Simulation summary

BiNbO4 in Pnna by GGA-PBEsol => G-modulus 33 GPa, E 88 GPa
kusachiite (Bi2CuO4) by r²SCAN => G-modulus 28 GPa, E 73 GPa
ScHf3N4 in Cmmm by r²SCAN => G-modulus 181 GPa, E 442 GPa
triclinic Ni3Nb7O20 in #2 by r²SCAN => G-modulus 81 GPa, E 211 GPa
BiGa(BO3)2 in R-3c by r²SCAN => G-modulus 53 GPa, E 143 GPa
ZrNb7In20 in Cmcm by r²SCAN => G-modulus 60 GPa, E 149 GPa
orthorhombic Ru2GeSi in #51 by r²SCAN => G-modulus 94 GPa, E 251 GPa
orthorhombic Ca2MgSi3 in #58 by GGA-PBEsol => G-modulus 40 GPa, E 98 GPa
trigonal Ti4Au4C3 in #164 by r²SCAN => G-modulus 75 GPa, E 196 GPa
tetragonal Rb2CaMgF6 in #127 by r²SCAN => G-modulus 32 GPa, E 83 GPa
rock-salt HfN in #225 by r²SCAN => G-modulus 164 GPa, E 413 GPa [lab value: shear modulus 202 GPa (cubic), Young's modulus 420 GPa (ceramic, 298 K, 5% porosity)]
CmZrO4 in Fd-3m by r²SCAN => G-modulus 87 GPa, E 229 GPa
PaTi30C31 in R-3 by r²SCAN => G-modulus 182 GPa, E 442 GPa
monoclinic SrBeI4 in #14 by r2SCAN+rVV10 => G-modulus 8 GPa, E 22 GPa
cubic Cu3AuI4 in #215 by r2SCAN+rVV10 => G-modulus 8 GPa, E 22 GPa
hexagonal CoIr4 in #194 by r²SCAN => G-modulus 207 GPa, E 515 GPa